DFT results

| Crystal | System | Theory | Remark | Result |
|---|---|---|---|---|
| the reaction Al(N(CH3)2)3* + CuI* → Al(N(CH3)2)3I* + Cu* on Al-terminated θ-CuAl2(001) | - | harmonic transition-state theory on r²SCAN+rVV10//rev-vdW-DF2 | the same calculation in rev-vdW-DF2 missed its lab check on barriers; the surface itself rearranges; the saddle is only one stage's, and another may be higher; DFT didn't follow the whole path | log10 of the reverse rate constant in s⁻¹ at 300 °C, per site at unit coverages 0.5 |
| reaction Al(acac)(CH3)2* → Al(acac)(CH3)* + CH3* on Al/Ir-terminated IrAl(110) | acac: acetylacetonate | harmonic transition-state theory on rev-vdW-DF2 | this method missed its lab check on barriers | log10 of the reverse rate constant in s⁻¹ at 300 °C, per site at unit coverages 4.8; log10 of the probability of reaction per surface impingement from the gas at 300 °C 0.0 |
| the reaction WOBr4* → WOBr3* + Br* on W(110) | - | harmonic transition-state theory on r²SCAN+rVV10//rev-vdW-DF2 | the same calculation in rev-vdW-DF2 missed its lab check on barriers; a bond is so stretched that an adsorbate may be little more than its pieces; no saddle, as the path falls straight to the products; a reactant or product has no intact minimum | log10 of the reverse rate constant in s⁻¹ at 300 °C, per site at unit coverages 1.8 |
| the reaction Pt(CH3)(Cp)* → Pt(Cp)* + CH3* on Si-terminated PtSi(011) (axes b < a < c) | - | harmonic transition-state theory on rev-vdW-DF2 | this method missed its lab check on barriers; the saddle is mainly another motion than the bond's breaking | log10 of the reverse rate constant in s⁻¹ at 300 °C, per site at unit coverages -1.0 |
| MoO(NH$_3$)Cl$_4$* rearrangement to MoO(HCl)(NH$_2$)Cl$_3$* over Mo/N-terminated β-Mo$_2$N(001) | - | harmonic transition-state theory on RPBE//rev-vdW-DF2 | a lower minimum than the products' lies just after the saddle | log₁₀ of the backward rate constant k$_b$ (s⁻¹) at 300 °C 5.7 |
| carbon-depositing step CCC* → C2* + C* on mixed aluminum/scandium-terminated Al$_3$Sc(111) | - | harmonic transition-state theory on RPBE//rev-vdW-DF2 | an adsorbed atom has sunk below the surface; the surface itself rearranges | log10 of the reverse rate constant in s⁻¹ at 300 °C, per site at unit coverages -0.3 |
| elementary step SiH$_3$OC(CH$_3$)(CHC(CH$_3$)(O))(ads) → acac(ads) + SiH$_3$(ads) on the Ir(111) surface | acac: acetylacetonate | harmonic transition-state theory on rev-vdW-DF2 | this method missed its lab check on barriers; the path may rise further; the barrier may be far too high, as the path may not begin at the reactant's lowest pose; it probably has a faster way to split; only an estimate, as no saddle converged; further bonds break past the saddle | log10 of the reverse rate constant in s⁻¹ at 300 °C, per site at unit coverages 2.1; log10 of the probability of reaction per surface impingement from the gas at 300 °C 0.0 |
| loss of one H atom from adsorbed CH$_2$CH to the surface, forming CH$_2$C* and H*, on Si-terminated WSi$_2$(112) in the tetragonal phase | - | harmonic transition-state theory on rev-vdW-DF2 | this method missed its lab check on barriers; the surface itself rearranges; the barrier may be too low, as DFT didn't follow the whole path | log10 of the reverse rate constant in s⁻¹ at 300 °C, per site at unit coverages 3.5 |
| dissociation of cyclic CH(SiCl$_3$)CHCHCHCH* into (Cp)* + SiCl$_3$* on Si-terminated Mo$_3$Si(110) | - | harmonic transition-state theory on RPBE//rev-vdW-DF2 | - | log10 of the reverse rate constant in s⁻¹ at 300 °C, per site at unit coverages -3.6; log10 of the probability of reaction per surface impingement from the gas at 300 °C -17.6 |
| F loss from SiF$_3$I* to give SiF$_2$I* and F* on Si-terminated C49-TiSi$_2$(021) (a axis shortest, b axis longest) | - | harmonic transition-state theory on optB88-vdW//rev-vdW-DF2 | the same calculation in rev-vdW-DF2 missed its lab check on barriers; a pose with a barely broken bond is lower; the path may rise further; only an estimate, as no saddle converged | log10 of the reverse rate constant in s⁻¹ at 300 °C, per site at unit coverages 5.1 |
| reaction Si3H8* + Cl* → SiH3SiH2SiH2* + HCl* on Mo/Si-terminated tetragonal MoSi2(110) | - | harmonic transition-state theory on r²SCAN+rVV10//rev-vdW-DF2 | the same calculation in rev-vdW-DF2 missed its lab check on barriers; a bond is so stretched that an adsorbate may be little more than its pieces | log10 of the reverse rate constant in s⁻¹ at 300 °C, per site at unit coverages 10.8 |
| the reaction SiHI* → SiI* + H* on Si-terminated NbSi2(10-12) | - | harmonic transition-state theory on optB88-vdW//rev-vdW-DF2 | the same calculation in rev-vdW-DF2 missed its lab check on barriers; a pose with a barely broken bond is lower | log10 of the reverse rate constant in s⁻¹ at 300 °C, per site at unit coverages 9.2 |
| AlCl3 + CoCl2 → AlCl4 + CoCl reaction with all species adsorbed on Al/Co-terminated CoAl(110) | - | harmonic transition-state theory on RPBE//rev-vdW-DF2 | a bond is so stretched that an adsorbate may be little more than its pieces; the program warned about an electronic state; may include the slab's own magnetism; only an estimate, as no saddle converged | log10 of the reverse rate constant in s⁻¹ at 300 °C, per site at unit coverages -3.3 |
| loss of one H atom from adsorbed Si$_2$H$_6$ to the Mo(110) surface, leaving SiH$_3$SiH$_2$* and H*, at an oxygen precoverage of 8.0 atoms per nm² | 1.12 nm² cell | harmonic transition-state theory on r²SCAN+rVV10//rev-vdW-DF2 | the same calculation in rev-vdW-DF2 missed its lab check on clean surfaces' barriers; the layer rearranges into a higher form than its reference, and a lower one may exist; an adsorbate has partly split | log10 of the reverse rate constant in s⁻¹ at 300 °C, per site at unit coverages 9.7 |
| Cl dissociation step SiCl$_3$OC(CH$_3$)(CHC(CH$_3$)(O))(ad) → SiCl$_2$OC(CH$_3$)(CHC(CH$_3$)(O))(ad) + Cl(ad) on the Si-terminated RhSi(011) slab (MnP-type bulk cell with b < a < c) | - | harmonic transition-state theory on rev-vdW-DF2 | this method missed its lab check on barriers | log10 of the reverse rate constant in s⁻¹ at 300 °C, per site at unit coverages -6.8; log10 of the probability of reaction per surface impingement from the gas at 300 °C 0.0 |
| elementary step Al(C$_2$H$_5$)$_2$* + TiF$_4$* → Al(C$_2$H$_5$)$_2$F* + TiF$_3$* on the Al-terminated (110) surface of γ-TiAl | - | harmonic transition-state theory on rev-vdW-DF2 | this method missed its lab check on barriers; a reactant or product has no intact minimum | log10 of the reverse rate constant in s⁻¹ at 300 °C, per site at unit coverages 12.2 |
| Al(CH$_3$)$_2$ClI* → Al(CH$_3$)$_2$Cl* + I* on the Al-terminated Al$_3$Ti(110) surface | - | harmonic transition-state theory on rev-vdW-DF2 | this method missed its lab check on barriers; an adsorbate has partly split | log10 of the reverse rate constant in s⁻¹ at 300 °C, per site at unit coverages 7.9 |
| HCOOH* dissociation to CHOH* and O* on the PhEt-covered Ru(0001) surface (1.3 PhEt/nm²) | 1.59 nm² cell, PhEt: ethylbenzene | harmonic transition-state theory on r²SCAN+rVV10//rev-vdW-DF2 | the same calculation in rev-vdW-DF2 missed its lab check on clean surfaces' barriers; an adsorbed state may be short-lived | log10 of the reverse rate constant in s⁻¹ at 300 °C, per site at unit coverages 3.6 |
| surface step SiI$_3$OC(CH$_3$)(CHC(CH$_3$)(O))* → SiI$_2$OC(CH$_3$)(CHC(CH$_3$)(O))* + I* on the Co/Si-terminated CoSi(100) surface | - | harmonic transition-state theory on RPBE//rev-vdW-DF2 | an adsorbate has partly split | log10 of the reverse rate constant in s⁻¹ at 300 °C, per site at unit coverages -2.8 |
| the reaction BHCl* → BCl* + H* on Rh(211) | - | harmonic transition-state theory on r²SCAN+rVV10//rev-vdW-DF2 | the same calculation in rev-vdW-DF2 missed its lab check on barriers; the slab's lower magnetic state isn't used | log10 of the reverse rate constant in s⁻¹ at 300 °C, per site at unit coverages 8.2 |
| the reaction Ni(CH3CH(CH3)NCHCHNC(CH3)CH3)(iPr-dad)* → Ni(iPr-dad)* + CH3CH(CH3)NCHCHNC(CH3)CH3* on Ni/Si-terminated NiSi(111) | iPr-dad: 1,4-diisopropyl-1,4-diazabutadiene | harmonic transition-state theory on r²SCAN+rVV10//rev-vdW-DF2 | the same calculation in rev-vdW-DF2 missed its lab check on barriers; the surface itself rearranges; close to its periodic image, so may depend on the cell's size; the barrier may be far too high, as the path may not begin at the reactant's lowest pose; no saddle was found on the path | log10 of the reverse rate constant in s⁻¹ at 300 °C, per site at unit coverages -10.7 |
| SiFI_ad → SiI_ad + F_ad on δ-Ni$_2$Si (100) (Ni-terminated, axes b < a < c) | - | harmonic transition-state theory on rev-vdW-DF2 | this method missed its lab check on barriers; a bond is so stretched that an adsorbate may be little more than its pieces | log10 of the reverse rate constant in s⁻¹ at 300 °C, per site at unit coverages 8.1 |
| elementary step Ti(NH$_3$)Cl$_4$* → Ti(NH$_3$)Cl$_3$* + Cl* at the N/Ti-terminated (100) surface of TiN | - | harmonic transition-state theory on optB88-vdW//rev-vdW-DF2 | the same calculation in rev-vdW-DF2 missed its lab check on barriers; a lower minimum than the products' lies just after the saddle | log10 of the reverse rate constant in s⁻¹ at 300 °C, per site at unit coverages 10.3 |
| elementary step SiH$_3$OC(CH$_3$)(CHC(CH$_3$)(O))(ads) → acac(ads) + SiH$_3$(ads) on the Co(0001) surface | acac: acetylacetonate | harmonic transition-state theory on rev-vdW-DF2 | this method missed its lab check on barriers; the path may rise further; it probably has a faster way to split; only an estimate, as no saddle converged; further bonds break past the saddle | log10 of the reverse rate constant in s⁻¹ at 300 °C, per site at unit coverages -3.9; log10 of the probability of reaction per surface impingement from the gas at 300 °C 0.0 |